r²SCAN predicts that Li substituting for Ag in Sc4AgCu2Ga (R-3m) (1 in 4) has a density of states within about 0.4 eV of the Fermi energy of 0.747 states/eV per atom.
PBEsol+D3(BJ) gives a Sn dopant on an As site (site 2 of 4) in monoclinic Ga8P3As4Sb (Pm) (1 in every 8 substituted) (remark: doubtful: it includes the strain energy of another functional's geometry) a substitution energy E_sub of 1.43 eV.
OFR2 predicts that an Y dopant on a Sn site in cubic barium tin oxide (1 in every 8 substituted) (remark: doubtful) has a total spin moment ms of the cell of 0.001 Bohr magnetons and a largest local spin magnetic moment μ_spin of 0.000 Bohr magnetons.
TM gives monoclinic Mo5Nb (C2/m) a density of states within about 0.4 eV of the Fermi energy of 0.579 states/eV per atom.